Computed values

Measurements on Ni3Si (β', cubic, Pm-3m) find a formation enthalpy of -35.5 kcal/mol. Within r2SCAN-L, Ni3Si (I4/mmm) is found to have a ΔH_f of -0.35 eV/atom. Within MACE-MPA-0 (machine-learned potential), rhombohedral CsNbO₃ (R3m) is found to have a ΔH_f of -2.41 eV/atom. tetragonal ordered YAl₀.₅Ga₀.₅O₂S (I4mm) was studied in GGA-PBEsol, where its ΔH_f equals -2.62 eV/atom. Within r2SCAN+SOC, Ti3VC3N (R3m) (remark: doubtful: it includes the strain energy of another functional's geometry) is found to have a ΔH_f of -1.18 eV/atom. monoclinic Ag₂N₂C₂SO (Pm) was studied in r2SCAN+D3(BJ), where its ΔH_f equals -0.02 eV/atom. Within GGA-PBEsol, trigonal ordered Mg₀.₅Hg₀.₅S₀.₂₅Se₀.₇₅ (P3m1) is found to have a ΔH_f of -0.71 eV/atom. tetragonal InGaSbN (P4/nmm) was studied in PET-MAD-S 1.6 (machine-learned potential) (remark: doubtful: it relaxed to a cell whose proportions differ from the given one's by over 8%), where its ΔH_f equals 0.42 eV/atom. Experimentally, LuH2 (Fm-3m) has a formation enthalpy of -208 kJ/mol. Within HSE, fluorite-type LuH₂ (Fm3̄m) (remark: doubtful: it includes the strain energy of another functional's geometry) is found to have a ΔH_f of -0.74 eV/atom. monoclinic BeZnPbTe₃ (Cc) was studied in SCAN+rVV10 (remark: doubtful: it includes the strain energy of another functional's geometry), where its ΔH_f equals -0.29 eV/atom. Within HSE, cubic Ti₃Ge (Pm3̄m) is found to have a ΔH_f of -0.41 eV/atom. Within r2SCAN+SOC, tetragonal ordered Ta₁.₇₅Nb₀.₂₅Pt (I4mm) is found to have a ΔH_f of -0.46 eV/atom. Within PET-OMAD-S (machine-learned potential), Sb4GaNAs4 (I-4) is found to have a ΔH_f of 0.23 eV/atom.